When the vacancy-yttrium pair (VO–YZr) in monoclinic ZrO₂ [P2₁/c] (in its lowest form at each charge) is calculated with HSE06 hybrid DFT (remark: not checked against measurements), the variation in defect formation energy with Fermi level at the top of the valence band, charge state +1, isotropic volume change of -1.5% is 83 meV, the variation in defect formation energy with Fermi level at the top of the valence band, charge state +1, isotropic volume change of +1.5% is -95 meV, the formation energy at -2% (001) biaxial strain relative to the unstrained crystal, charge state +1, Fermi level at the valence band maximum is 4 meV, the formation energy at +2% (001) biaxial strain relative to the unstrained crystal, charge state +1, Fermi level at the valence band maximum is -126 meV, the formation energy change ΔE_form at the VBM for defect charge +1 (uniaxial stress ∥ [100], -1% strain) is 1 meV and the formation energy change ΔE_form at the VBM for defect charge +1 (uniaxial stress ∥ [100], +1% strain) is -6 meV.
When rhodium replacing gallium (RhGa) in ZB GaAs (in its lowest form at each charge) is calculated with HSE06 hybrid DFT, the variation in defect formation energy with Fermi level at the top of the valence band, charge state -1, isotropic volume change of -1.5% is -5 meV, the variation in defect formation energy with Fermi level at the top of the valence band, charge state -1, isotropic volume change of +1.5% is 4 meV, the strain-induced change in formation energy of the defect in charge state -1 with the Fermi level at the valence band maximum, most favourable orientation, (001) biaxial strain of -2% is -98 meV, the strain-induced change in formation energy of the defect in charge state -1 with the Fermi level at the valence band maximum, most favourable orientation, (001) biaxial strain of +2% is -137 meV, the change in defect formation energy at -1% strain under uniaxial stress along [110] for charge state -1, most favorable orientation, Fermi level at the VBM is -62 meV and the change in defect formation energy at +1% strain under uniaxial stress along [110] for charge state -1, most favorable orientation, Fermi level at the VBM is -33 meV.
When the lithium-cadmium pair (Liᵢ–Cd_Ga) in wurtzite GaN (in its lowest form at each charge) is calculated with HSE06 hybrid DFT (remark: not checked against measurements), the variation in defect formation energy with Fermi level at the top of the valence band, charge state +1, isotropic volume change of -1.5% is 241 meV, the variation in defect formation energy with Fermi level at the top of the valence band, charge state +1, isotropic volume change of +1.5% is -235 meV, the formation energy at -2% (001) biaxial strain relative to the unstrained crystal, charge state +1, Fermi level at the valence band maximum is 461 meV, the change in defect formation energy at -1% strain under uniaxial stress along [100] for charge state +1, most favorable orientation, Fermi level at the VBM is 100 meV and the change in defect formation energy at +1% strain under uniaxial stress along [100] for charge state +1, most favorable orientation, Fermi level at the VBM is -63 meV.
When the scandium-magnesium pair (ScHf–MgHf) in ferroelectric orthorhombic HfO₂ (in its lowest form at each charge) is calculated with HSE06 hybrid DFT (remark: not checked against measurements), the variation in defect formation energy with Fermi level at the top of the valence band, charge state -1, isotropic volume change of -1.5% is 46 meV, the variation in defect formation energy with Fermi level at the top of the valence band, charge state -1, isotropic volume change of +1.5% is -50 meV, the formation energy at -2% (001) biaxial strain relative to the unstrained crystal, charge state -1, Fermi level at the valence band maximum is -151 meV, the formation energy at +2% (001) biaxial strain relative to the unstrained crystal, charge state -1, Fermi level at the valence band maximum is 61 meV, the formation energy change ΔE_form at the VBM for defect charge -1 (uniaxial stress ∥ [100], -1% strain) is -87 meV and the formation energy change ΔE_form at the VBM for defect charge -1 (uniaxial stress ∥ [100], +1% strain) is 81 meV.
When the tin-magnesium pair (SnC–MgC) in cubic diamond (C) (in its lowest form at each charge) is calculated with HSE06 hybrid DFT, the variation in defect formation energy with Fermi level at the top of the valence band, charge state -1, isotropic volume change of -1.5% is 1063 meV, the variation in defect formation energy with Fermi level at the top of the valence band, charge state -1, isotropic volume change of +1.5% is -1041 meV, the strain-induced change in formation energy of the defect in charge state -1 with the Fermi level at the valence band maximum, most favourable orientation, (001) biaxial strain of -2% is 2254 meV, the strain-induced change in formation energy of the defect in charge state -1 with the Fermi level at the valence band maximum, most favourable orientation, (001) biaxial strain of +2% is -2833 meV, the change in defect formation energy at -1% strain under uniaxial stress along [110] for charge state -1, most favorable orientation, Fermi level at the VBM is 288 meV and the change in defect formation energy at +1% strain under uniaxial stress along [110] for charge state -1, most favorable orientation, Fermi level at the VBM is -1014 meV.
We ran HSE06 hybrid DFT on Be on Si's site next to P on C's site in 4H-SiC [P63mc] (in its lowest form at each charge) (remark: the spin is unsure; not checked against measurements) and found that its variation in defect formation energy with Fermi level at the top of the valence band, charge state +1, isotropic volume change of -1.5% is 139 meV, its variation in defect formation energy with Fermi level at the top of the valence band, charge state +1, isotropic volume change of +1.5% is -142 meV, its formation energy at -2% (001) biaxial strain relative to the unstrained crystal, charge state +1, Fermi level at the valence band maximum is 224 meV, its change in defect formation energy at -1% strain under uniaxial stress along [100] for charge state +1, most favorable orientation, Fermi level at the VBM is 12 meV and its change in defect formation energy at +1% strain under uniaxial stress along [100] for charge state +1, most favorable orientation, Fermi level at the VBM is -103 meV.